{"compound": "ZnTlAlSe3Te", "space_group": "P1, no. 1", "system": "ε_biax = -1% in the (001) plane", "method": "r2SCAN", "total energy per atom referenced to zero strain [meV/atom]": 1.088, "average in-plane stress (tensile positive) [GPa]": -0.633}
{"compound": "Bi3S3O2", "space_group": "I4/mmm, no. 139", "system": "+3% [100] uniaxial strain", "method": "PET-OMAD-S+D3(BJ) (machine-learned potential)", "total energy per atom referenced to zero strain [meV/atom]": 4.310, "longitudinal stress in uniaxial tension (+) or compression (−) [GPa]": 2.379}
{"compound": "ScGaAl2N4", "space_group": "Cm, no. 8", "system": "-3% [001] uniaxial strain", "method": "r2SCAN", "total energy per atom referenced to zero strain [meV/atom]": 7.525, "longitudinal stress in uniaxial tension (+) or compression (−) [GPa]": -6.689}
{"compound": "IrPdCuAl", "space_group": "F-43m, no. 216", "system": "under uniaxial strain of +1% in the [110] direction, other dimensions fixed", "method": "MACE-MPA-0 (machine-learned potential)", "total energy per atom referenced to zero strain [meV/atom]": 1.251, "longitudinal stress in uniaxial tension (+) or compression (−) [GPa]": 2.889}
{"compound": "NaSbSe2", "space_group": "R-3m, no. 166", "system": "ε_biax = +1.5% in the (11-20) plane", "method": "Hartree-Fock", "total energy per atom referenced to zero strain [meV/atom]": 2.983, "average in-plane stress (tensile positive) [GPa]": 1.121}
{"compound": "α-stannous selenide", "space_group": "Pnma, no. 62", "system": "+2.25% shear, axes [010] and [100]", "method": "rVV10", "total energy per atom referenced to zero strain [meV/atom]": 0.363, "σ_shear [GPa]": 0.179}
{"compound": "AlScN2", "space_group": "C2/m, no. 12", "system": "ε_biax = -1.5% in the (100) plane", "method": "PBEsol", "total energy per atom referenced to zero strain [meV/atom]": 7.817, "average in-plane stress (tensile positive) [GPa]": -8.706}
{"compound": "Co2SbAsS2", "space_group": "P2_1, no. 4", "system": "under uniaxial strain of +3% in the [001] direction, other dimensions fixed", "method": "r²SCAN+rVV10", "total energy per atom referenced to zero strain [meV/atom]": 12.54, "longitudinal stress in uniaxial tension (+) or compression (−) [GPa]": 8.399}
{"compound": "Na2PtSe2", "space_group": "Cmc2_1, no. 36", "system": "under uniaxial strain of +2.4% in the [010] direction, other dimensions fixed", "method": "r2SCAN", "total energy per atom referenced to zero strain [meV/atom]": 1.881, "longitudinal stress in uniaxial tension (+) or compression (−) [GPa]": 1.075}
{"compound": "Ba2ScSbO6", "space_group": "Fm-3m", "system": "+1.5% biaxial strain in the (001) plane", "method": "SCAN", "total energy per atom referenced to zero strain [meV/atom]": 5.543, "average in-plane stress (tensile positive) [GPa]": 4.412}
{"compound": "Cu2CdGeS2Se2", "space_group": "Fmm2", "system": "-3.6% biaxial strain in the (001) plane, other dimensions held", "method": "PET-OMAD-S (machine-learned potential)", "total energy per atom referenced to zero strain [meV/atom]": 28.99, "average in-plane stress (tensile positive) [GPa]": -6.720}
{"compound": "Sn3S4Se2", "space_group": "C2/m, no. 12", "system": "under uniaxial strain of -4.5% in the [010] direction, other dimensions fixed", "method": "r²SCAN+D3(BJ)", "total energy per atom referenced to zero strain [meV/atom]": 21.68, "longitudinal stress in uniaxial tension (+) or compression (−) [GPa]": -6.731}
{"compound": "Ruddlesden-Popper Ba2SnO4", "space_group": "I4/mmm", "system": "+3% shear strain between [001] and [100]", "method": "r2SCAN", "total energy per atom referenced to zero strain [meV/atom]": 2.009, "σ_shear [GPa]": 1.303}
{"compound": "LiH", "space_group": "R3m", "system": "-3% biaxial strain in the (0001) plane", "method": "r2SCAN", "total energy per atom referenced to zero strain [meV/atom]": 5.403, "average in-plane stress (tensile positive) [GPa]": -3.758}
{"compound": "Ga2SiS", "space_group": "I-42d", "system": "-1% uniaxial strain along [100]", "method": "r²SCAN-L", "total energy per atom referenced to zero strain [meV/atom]": 0.322, "longitudinal stress in uniaxial tension (+) or compression (−) [GPa]": -0.632}
{"compound": "Cs2KRbCa4Sb4", "space_group": "I4mm, no. 107", "system": "under uniaxial strain of -1.5% in the [100] direction, other dimensions fixed", "method": "PBEsol", "total energy per atom referenced to zero strain [meV/atom]": 1.088, "longitudinal stress in uniaxial tension (+) or compression (−) [GPa]": -0.585}
{"compound": "WMoO4", "space_group": "Cmmm", "system": "-2.25% uniaxial strain along [001]", "method": "r2SCAN", "remark": "doubtful", "total energy per atom referenced to zero strain [meV/atom]": 7.526}
{"compound": "FePtNi10", "space_group": "C2/m", "system": "-2.4% uniaxial strain along [010]", "method": "SevenNet-0 (machine-learned potential)", "total energy per atom referenced to zero strain [meV/atom]": 2.024, "longitudinal stress in uniaxial tension (+) or compression (−) [GPa]": -2.266}
{"compound": "FrKI2", "space_group": "R-3m, no. 166", "system": "ε_biax = -1.5% in the (0001) plane", "method": "vdW-DF-cx", "total energy per atom referenced to zero strain [meV/atom]": 0.788, "average in-plane stress (tensile positive) [GPa]": -0.161}
{"compound": "Rh2O3(II)-type gallium sesquioxide", "system": "ε_biax = +2% in the (100) plane", "method": "PBEsol", "total energy per atom referenced to zero strain [meV/atom]": 7.393, "average in-plane stress (tensile positive) [GPa]": 6.120}
{"compound": "In2Bi2Se5", "space_group": "P-3m1", "system": "-3% biaxial strain in the (0001) plane", "method": "SevenNet-0+D3(BJ) (machine-learned potential)", "total energy per atom referenced to zero strain [meV/atom]": 8.231, "average in-plane stress (tensile positive) [GPa]": -1.616}
{"compound": "K3Zn2F7", "space_group": "I4/mmm, no. 139", "system": "ε_biax = +2.4% in the (100) plane", "method": "PBEsol", "total energy per atom referenced to zero strain [meV/atom]": 5.416, "average in-plane stress (tensile positive) [GPa]": 2.362}
{"compound": "epsilon-diindium trisulfide", "system": "+3% shear, axes [0001] and [1-100]", "method": "r²SCAN+rVV10", "total energy per atom referenced to zero strain [meV/atom]": 1.428, "σ_shear [GPa]": 0.688}
{"compound": "Ag2CdVTe4", "space_group": "I-42m, no. 121", "system": "-1% [001] uniaxial strain", "method": "SevenNet-0 (machine-learned potential)", "total energy per atom referenced to zero strain [meV/atom]": 0.125, "longitudinal stress in uniaxial tension (+) or compression (−) [GPa]": -0.124}